Computed values

Si: the Si(001) surface with 2 Cl and 1 O added, structure 094ca9 by PBEsol → total energy change from the initial state -0.76 eV
GaN: the GaN(10−10) surface with 1 Ga and 4 H added, structure c60c56 by PBEsol → total energy change from the initial state -2.42 eV
HfO2: polar orthorhombic HfO2 with 1 Al added, and 1 Hf and 2 O removed, in charge state +1, structure 4c8b76 by PBEsol → total energy change from the initial state 0.86 eV
MgO: MgO with 2 B and 1 N added, and 1 Mg and 1 O removed, in charge state +1, structure 2a91cc by r²SCAN → total energy change from the initial state -6.00 eV
Al2O3: α-Al2O3 with 1 Al and 1 H added, in charge state +2, structure 061ae0 by PBEsol → total energy change from the initial state 0.38 eV
GaAs: the GaAs(110) surface with 1 O, 1 S and 2 H added, structure 1f8210 by r²SCAN → total energy change from the initial state -2.07 eV
BN: monolayer hexagonal BN with 3 C added and 1 N removed, structure ec8055 by r²SCAN → total energy change from the initial state -0.94 eV
In2O3: In2O3 with 1 Al, 1 N and 2 H added, and 1 In removed, in charge state −1, structure 30bd1e by r²SCAN → total energy change from the initial state -1.35 eV
MoSe2: monolayer MoSe2 with 3 O and 1 H added, and 1 Se removed, structure 7f1f72 by PBEsol → total energy change from the initial state -3.67 eV
Ge: germanium with 1 As added and 2 Ge removed, in charge state +1, structure 3122b0 by PBEsol → total energy change from the initial state 0.00 eV
MoS2: monolayer MoS2 with 1 C added and 2 S removed, structure 639be9 by PBEsol → total energy change from the initial state -1.17 eV
Cu: the Cu(111) surface with 1 Cu, 2 O and 1 S added, structure d87a44 by PBEsol → total energy change from the initial state -0.54 eV